A Ga atom (bonded to 4 O; 3.51 Å from the defect) at an O vacancy (charge 0; the missing O was bonded to 2 Ga and 1 Zn; nearest metals Ga at 1.4 Å, Ga at 1.7 Å, Zn at 2.3 Å, Ga at 3.1 Å and Ga at 3.1 Å) in Ga-Zn-O in the amorphous phase (Ga:Zn at. ratio 2:1) was studied in r2SCAN (remark: not checked against measurements; a learned potential made the glass; with the core hole its sign may differ), where its Ga 1s binding energy shift in the initial-state approximation, relative to the Ga mean in the pristine film equals -0.22 eV and its initial-state Ga 1s core-level binding energy shift relative to the same atom in the defect-free structure equals -0.10 eV.

A Ga atom (bonded to 4 O; 3.94 Å from the defect) at interstitial H (charge +1; as a hydroxyl; nearest metals Ga at 2.5 Å, Ga at 2.6 Å, In at 2.7 Å, Ga at 3.2 Å and Ga at 3.4 Å) in In-Ga-O in the amorphous phase (In:Ga at. ratio 1:5) was studied in r2SCAN (remark: not checked against measurements; a learned potential made the glass; includes a lasting rearrangement of the glass; without the cell's charged background, about 0.2 eV higher per unit of positive charge; with the core hole its sign may differ), where its Ga 1s binding energy shift in the initial-state approximation, relative to the Ga mean in the pristine film equals -0.33 eV and its initial-state Ga 1s core-level binding energy shift relative to the same atom in the defect-free structure equals -0.10 eV.